Simulation summary

4H-SiC(0001), with one OH on each top Si atom, ordered monolayer of the silanetriol C10H7F17O3Si (O-H* + R-Si(OH)3 → O-Si(OH)2R* + H2O, R = 1H,1H,2H,2H-perfluorodecyl), 3.05 molecules per nm², 1 per cell | rev-vdW-DF2 (remark: this kind of calculation missed its lab check; on the hexagonally stacked one of this polytype's two terraces; such changes were mostly too negative; the silanes aren't cross-linked; the uncoated slab has two close forms, which differ in work function; the reference surface relaxed to a lower form) | coating-induced vacuum level shift without band bending: 1.08 eV
unmodified GaN (10-10) surface, ordered monolayer of the phosphonic acid C11H25O3P (R-PO(OH)2 → RPO3H* + H*, R = undecyl, H* on a surface anion), 2.43 molecules per nm², 2 per cell | BEEF-vdW on rev-vdW-DF2 geometries (remark: this kind of calculation missed its lab check; such changes were mostly too negative; protons moved, so the layer isn't quite the equation's product) | coating-induced vacuum level shift without band bending: 0.68 eV
clean β-Ga2O3(010) slab, ordered monolayer of the sulfonic acid C12H26O3S (R-SO3H → RSO3* + H*, R = dodecyl, H* on a surface anion), 1.46 molecules per nm², 1 per cell | r²SCAN+rVV10 on rev-vdW-DF2 geometries (remark: this kind of calculation missed its lab check; such changes were mostly too negative) | coating-induced vacuum level shift without band bending: -0.64 eV
bare Ir(111) surface, ordered monolayer of the thiol C6H5F9S (R-SH → RS* + ½ H2, R = 1H,1H,2H,2H-perfluorohexyl), 3.14 molecules per nm², 2 per cell | BEEF-vdW on rev-vdW-DF2 geometries (remark: this kind of calculation missed its lab check; such changes were mostly too negative) | ΔΦ: -0.39 eV
bare tetragonal SrTiO3(001), SrO-ended, ordered monolayer of the alcohol C4H10O (R-OH → RO* + H*, R = butyl, H* on a surface anion), 4.95 molecules per nm², 3 per cell | optB88-vdW on rev-vdW-DF2 geometries (remark: this kind of calculation missed its lab check; such changes were mostly too negative) | coating-induced vacuum level shift without band bending: 1.86 eV
bare CoSi2(111), ending in a Si-Co-Si trilayer, ordered monolayer of the carboxylic acid C19H38O2 (R-COOH → RCOO* + ½ H2, R = octadecyl), 5.47 molecules per nm², 2 per cell | optB88-vdW on rev-vdW-DF2 geometries (remark: this kind of calculation missed its lab check; such changes were mostly too negative; noisy by about 0.05 eV) | ΔΦ: -1.65 eV
adsorbate-free rutile-type SnO2(110), ordered monolayer of the amine C10H6F17N (R-NH2 → RNH2*, R = 1H,1H,2H,2H-perfluorodecyl), 1.86 molecules per nm², 2 per cell | BEEF-vdW on rev-vdW-DF2 geometries (remark: this kind of calculation missed its lab check; sensitive to the slab's thickness; such changes were mostly too negative) | coating-induced vacuum level shift without band bending: -1.29 eV
Si(111), with one OH on each top Si atom, ordered monolayer of the silanetriol C8H20O3Si (O-H* + R-Si(OH)3 → O-Si(OH)2R* + H2O, R = octyl), 3.13 molecules per nm², 2 per cell | optB88-vdW on rev-vdW-DF2 geometries (remark: this kind of calculation missed its lab check; such changes were mostly too negative; the silanes aren't cross-linked) | coating-induced vacuum level shift without band bending: 0.28 eV
bare TiN(100), ordered monolayer of the thiol C8H18S (R-SH → RS* + ½ H2, R = octyl), 3.2 molecules per nm², 2 per cell | optB88-vdW on rev-vdW-DF2 geometries (remark: this kind of calculation missed its lab check; such changes were mostly too negative; noisy by about 0.05 eV) | ΔΦ: 0.85 eV
bare Al(111) surface, ordered monolayer of the thiol C12H10S (R-SH → RS* + ½ H2, R = biphenyl-4-yl), 4.15 molecules per nm², 2 per cell | r²SCAN+rVV10 on rev-vdW-DF2 geometries (remark: this kind of calculation missed its lab check; such changes were mostly too negative; a thicker slab binds a little more weakly) | ΔΦ: -0.80 eV
bare W(110) surface, ordered monolayer of the carboxylic acid C8H8O2 (R-COOH → RCOO* + ½ H2, R = benzyl), 4.04 molecules per nm², 2 per cell | BEEF-vdW on rev-vdW-DF2 geometries (remark: this kind of calculation missed its lab check; such changes were mostly too negative) | ΔΦ: -1.72 eV